Within harmonic transition-state theory on rev-vdW-DF2, the surface reaction Rh(acac)3(ads) → Rh(acac)2(ads) + acac(ads) on Rh(211) at an initial O coverage of 5.6 nm⁻² (1.78 nm² cell, acac: acetylacetonate) (remark: this method missed its lab check on clean surfaces' barriers; any barrier to entering the layer is left out; DFT didn't follow the whole path; may be too fast, as any rise to the separated fragments isn't counted) is found to have a decadic logarithm of the reactive sticking coefficient at 300 °C in the absence of blocking by the layer of -3.5. the reaction Al(CH3)2Cl* → Al(CH3)Cl* + CH3* on Al/Sc-terminated Al3Sc(111) precovered with 2.5 (MeCp) per nm² (supercell area of 2.03 nm²) was studied in harmonic transition-state theory on RPBE//rev-vdW-DF2 (remark: the surface itself rearranges; the layer rearranges into a higher form than its reference, and a lower one may exist; may include a further rebuilding of the surface; any barrier to entering the layer is left out; may be too fast, as any rise to the separated fragments isn't counted), where its decadic logarithm of the reactive sticking coefficient at 300 °C in the absence of blocking by the layer equals -18.1. Within harmonic transition-state theory on rev-vdW-DF2, the surface reaction SiH2Cl2* → SiHCl2* + H* over IrSi(011), Si-terminated, axes b < a < c, with a preadsorbed F density of 10.2 per nm² (supercell area of 1.57 nm²) (remark: this method missed its lab check on clean surfaces' barriers; the layer has a lower arrangement that the search missed; the surface itself rearranges; counts from the reactant's rearranged layer; the search may have missed a lower arrangement of the layer; may include a further rebuilding of the surface) is found to have a decadic logarithm of the reactive sticking coefficient at 300 °C in the absence of blocking by the layer of -7.7. Within harmonic transition-state theory on RPBE//rev-vdW-DF2, the reaction Ir(cod)(Cp)* → Ir(cyclo[CCH2CH2CHCHCH2CH2CH])(Cp)* + H* on Ir(211) precovered with 7.7 NH per nm² (1.82 nm² cell, cod: 1,5-cyclooctadiene) (remark: any barrier to entering the layer is left out; may be too fast, as any rise to the separated fragments isn't counted) is found to have a decadic logarithm of the reactive sticking coefficient at 300 °C in the absence of blocking by the layer of -28.8.